baddeleyite-type HfO2, arsenic atom occupying a hafnium lattice site (AsHf), charge state -1 | hybrid DFT (HSE06) | d(As–O) for the 2 closest O atoms 1.83 angstrom | As–O bond-stretching force constant (2 nearest O neighbours) 11.0 eV/Å² | 3rd shortest As–O interatomic distance 1.87 angstrom | spring constant for stretching between arsenic and the 3rd closest oxygen atom 9.5 eV/Å² | As–O distance (4th nearest O atom) 2.55 angstrom | bond-stretching force constant k between As and its 4th closest O atom -1.0 eV/Å²
low-density amorphous SiO2, one NH3 molecule | transition-state theory on r²SCAN+rVV10 (remark: not checked against measurements; the glass is a bond-switching model; may hold only below about 10^2 Pa; uncertain by an order of magnitude or more; a real film may be far more permeable; in some cells the top is approximate, as no saddle converged, or what the saddle joins is unconfirmed, or a lower path may be missing, or one of the path's saddles is unconfirmed, so the barrier may be too low) | log10 permeability in mol/(m s Pa) at 25 °C (dilute-gas limit, median of 5 cells) -13.0
amorphous form of InGaZnO4, 11 O atoms (those within 4 Å of the defect) at interstitial H (charge -1; as H on metal; nearest metals Zn at 1.7 Å, Ga at 1.7 Å, Zn at 2.7 Å, Ga at 3.2 Å and Ga at 3.2 Å) | DFT (r2SCAN) (remark: not checked against measurements; a learned potential made the glass; usually not the lowest form at this charge; without the cell's charged background, about 0.2 eV higher per unit of positive charge) | mean initial-state ΔE_B(O 1s) relative to the same atoms with no defect -0.23 eV
lone ruthenium adatom on a pseudomorphic Pd monolayer film on Mo(110) | transition-state theory on RPBE with r²SCAN+rVV10's prefactor (remark: not checked against measurements; the added element's arrangement is assumed; the prefactor is assumed, and may be tenfold off) | Γ_ex per path for adatom exchange with a surface atom at 25 °C 1.9e-05 s⁻¹ | Γ_ex per path for adatom exchange with a surface atom at 100 °C 0.054 s⁻¹ | Γ_ex per path for adatom exchange with a surface atom at 250 °C 470 s⁻¹ | Γ_ex per path for adatom exchange with a surface atom at 400 °C 71000 s⁻¹
LuNiAl2 [Cmcm, #63], r2SCAN-optimized geometry with lattice parameters a < c < b | hybrid DFT (HSE06) | average Fermi velocity 6.92 ×10⁵ m/s
amorphous Zr2Al2O7 network, reaction Zr-O + H2O → Zr-OH + H-O of one molecule with one Zr-O bond, at a representative 2.38 Å Zr–O bond, with the attacked Zr coordinated by 7 O, and the leaving O by 1 Al and 3 Zr at 87°, 90° and 129° to that bond | r²SCAN+rVV10 (remark: this method missed its lab check on reaction energies; a learned potential made the glass; other bonds change too; the search is unsure in glasses with a metal; the molecule splits at another bond first; the attacked bond doesn't fully break) | reaction energy relative to the gas-phase molecule and the pristine glass (negative = exothermic) 1.32 eV
isolated Na⁰–Al⁰ atom pair, head-on impact, CM-frame energies, lowest electronic state obtained | scalar-relativistic MP2 (remark: not checked against measurements) | minimum interatomic separation R_min in a collision at 1000 eV 0.3447 angstrom | minimum interatomic separation R_min in a collision at 3000 eV 0.2109 angstrom
wurtzite GaN doped with Zn on 12.5% of cation sites and charge-compensated by vacancies on 4.17% of the N sites, fully relaxed Ga42Zn6N46 supercell, one special quasi-random structure | hybrid DFT (HSE06) (remark: not checked against measurements) | static dielectric constant perpendicular to c at fixed strain 9.18 | clamped static relative permittivity along the c axis 10.19
WC [P-6m2, #187], freestanding 1.85-nm-thick (0001)-oriented thin film, 13-layer slab, W-terminated on both sides | PBEsol on rescaled r²SCAN geometries (remark: not checked against measurements) | E − E_bulk per atom (0 K, μ of excess atoms set to that of metallic W) 0.254 eV per atom | excess energy normalised by nominal surface area (T = 0 K, extra atoms referred to tungsten metal) 3.63 J m-2
otherwise clean Si(001)-2×1, strained by +3.0% in its plane, reaction SiH2* → SiH* + H* (decomposition of an adsorbed fragment; the group's H moves to a surface Si atom that is two bonds from its site) bridging the two atoms of one dimer (Si and Si), 2.51 nm² cell | r²SCAN+rVV10 (remark: this method missed its lab check on barriers; a bare dimer is flat rather than buckled in some state; on this stretched face a flat dimer may be lower; the path was followed in a higher electronic state) | barrier height 1.13 eV | reverse activation barrier E_a(rev) 1.10 eV
clean C54-TiSi2(001), C atom (bonded to 2 C and N) of intact adsorbed aniline, 0.64 nm⁻² coverage | PBEsol ΔSCF on r²SCAN+rVV10 geometries (remark: not checked against measurements; the thin slab distorts; the surface is metastable, as it has a lower form; a bond of the surface opens) | core-level C 1s binding-energy shift (relative to C bonded to N and 2 C in gaseous aniline, after adding the adsorbate-free surface's work function) -1.59 eV
CH3Cl adsorbed on the Mo/N-terminated (001) surface of β-Mo2N | detailed balance with unit sticking on optB88-vdW//rev-vdW-DF2 (remark: the same calculation in rev-vdW-DF2 missed its lab check on binding energies) | log₁₀ of the desorption rate coefficient in s⁻¹ at 200 °C 7.2 | log₁₀ of the desorption rate coefficient in s⁻¹ at 300 °C 8.5 | log₁₀ of the desorption rate coefficient in s⁻¹ at 400 °C 9.4
InGaZnO4 (R3m) with Nb on 11.1% of the In sites (1.4×10²¹ cm⁻³), crystal with Ga and Zn in separate layers, periodic array of neutral dopants, at the undoped r2SCAN lattice, site symmetry m, no spin-orbit coupling | DFT (r2SCAN) (remark: the same calculation in HSE06 missed its lab check; another form is close in energy, and other methods may prefer it) | E_F − E_VBM 3.038 eV | optical band gap widening 1.299 eV
Pd [Fm-3m, #225], [110] tensile deformation with full transverse and shear relaxation | DFT (r2SCAN) (remark: a lower, probably false magnetic state was set aside; run without spin, though a magnetic state lies lower at the highest stress) | transverse strain ε_⊥ orthogonal to [001] and the load under an applied tensile strain of 1% 0.0 % | transverse strain ε_⊥ orthogonal to [001] and the load under an applied tensile strain of 2.5% 0.1 % | transverse strain ε_⊥ orthogonal to [001] and the load under an applied tensile strain of 3.8% 0.4 % | transverse strain ε_⊥ orthogonal to [001] and the load under an applied tensile strain of 4.4% 0.6 % | transverse strain ε_⊥ orthogonal to [001] and the load under an applied tensile strain of 5% 0.9 % | transverse strain ε_⊥ orthogonal to [001] and the load under an applied tensile strain of 7.5% 1.4 %
YRe2 [P6_3/mmc, #194], r2SCAN-optimized geometry | r²SCAN with spin–orbit coupling + Boltzmann transport with a constant mean free path (remark: not checked against measurements) | relative resistivity change in a transverse magnetic field (orbital effect, averaged over three axes, B times mean free path of 100 T nm) 1.6 % | relative resistivity change in a transverse magnetic field (orbital effect, averaged over three axes, B times mean free path of 1000 T nm) 39 % | longitudinal orbital magnetoresistance Δρ/ρ at Bℓ = 100 T nm, averaged over three axes 0.35 % | longitudinal orbital magnetoresistance Δρ/ρ at Bℓ = 1000 T nm, averaged over three axes 7.4 %
bare copper(111), reaction AlH3(NMe3) → AlH3* + NMe3* (AlH3(NMe3) = trihydrido(trimethylamine)aluminium), 0.88 nm² surface unit cell, gas-phase pressure of 10 Pa | transition-state theory on rev-vdW-DF2//r²SCAN+rVV10 (remark: this method missed its lab check on sticking probabilities; the saddle may be that of another motion; with estimated vibrations) | lg(k/s⁻¹) for the reaction starting from the adsorbed state, 250 °C 5.9
amorphous In-Ga-Zn oxide (In:Ga:Zn = 1:2:1), O atom (bonded to 1 In and 2 Ga at 1.84 to 2.24 Å), defect-free, quenched sample 3 | LAK on r²SCAN geometries (remark: such values missed their lab check; a learned potential made the glass) | nuclear quadrupole coupling constant C_Q of ¹⁷O 5.12 MHz
bare ruthenium(0001), tetrakis(tert-butoxo)hafnium adsorbed on a full inhibitor layer of (dimethylamino)trimethylsilane (bound by SiMe3(NMe2) → SiC5H14N* + ½ H2; 1.9 per nm²), 1.57 nm² periodic slab model | r²SCAN+rVV10 | shortest intermolecular H···H contact (molecule to inhibitor) 2.04 angstrom | vertical distance of the precursor's Hf above the undisturbed layer's highest heavy atom 2.1 angstrom | net charge of the adsorbed molecule by Bader charge analysis -0.01 e
amorphous form of Ga2O3, O atom (bonded to 3 Ga; 3.22 Å from the defect) at an O vacancy holding one H (charge -1; as H on metal; the missing O was bonded to 3 Ga; nearest metals Ga at 1.1 Å, Ga at 1.6 Å, Ga at 2.5 Å, Ga at 3.1 Å and Ga at 3.4 Å) | LAK on r²SCAN geometries (remark: such values missed their lab check; a learned potential made the glass; metals trap two of the electrons, and in HSE06 such forms are almost never as stable as charge +1) | nuclear quadrupole coupling constant C_Q of ¹⁷O 5.66 MHz
amorphous Al2O3 with 7.2 OH per nm², reaction [C2H3O2]* + Mo(CO)6 → [C2H3O2]Mo(CO)5* + CO at a full inhibitor layer of acetic acid (bound by AcOH + OH* → C2H3O2* + H2O; 5.4 per nm²), less one molecule per cell,, 1.11 nm² cell, gas at 10 Pa | transition-state theory on rev-vdW-DF2//r²SCAN+rVV10 (remark: not checked against measurements; one patch of a glass that a learned potential made; the reference layer relaxed to a lower form; the slab has a lower form; with estimated vibrations) | Arrhenius E_a of the reaction from the adsorbed state at 250 °C 1.24 eV | lg(k/s⁻¹) for the reaction starting from the adsorbed state, 250 °C 0.3 | log10 of the reverse rate constant in s⁻¹ at 250 °C 8.6 | log10 of the probability of reaction per gas-surface collision at 250 °C -11.8
Al atom inserted into amorphous In2O3, Fermi energy at midgap | HSE06 on r²SCAN geometries (remark: not checked against measurements; a learned potential made the glass) | most stable charge state 3 e
clean α-MoO3(010) surface, ligand transfer O* + SOCl2 → O-SOCl* + Cl*, which hands Cl to a top Mo atom (originally bonded to 6 O), in-plane supercell area: 1.29 nm2 | rev-vdW-DF2//r²SCAN+rVV10 (remark: not checked against measurements; a lower path may exist; the slab may be too thin) | activation barrier relative to the adsorbed state 1.76 eV | relative energy of the transition state, with the separated reactants as zero 1.55 eV | barrier height for the reverse reaction 0.25 eV | highest overall barrier between any state and a later state on the energy profile 1.76 eV
a Si dangling bond (backed by two Si and one Ge) near the interface of nitrided SiO2 on Si0.75Ge0.25(110) strained to Si, 1.0 Å into the Si0.75Ge0.25 from interface 2, Fermi level at the VBM of Si0.75Ge0.25, against H2 molecules | hybrid DFT (HSE06) (remark: one site in one model; not checked against measurements) | formation energy starting from the H-saturated site, charge state q = +1 1.29 eV | formation energy starting from the H-saturated site, charge state q = 0 1.16 eV | formation energy starting from the H-saturated site, charge state q = -1 1.81 eV
Ta6Zn7 [R-3m, #166], r2SCAN-optimized geometry | r²SCAN with spin–orbit coupling | average Fermi velocity 3.41 ×10⁵ m/s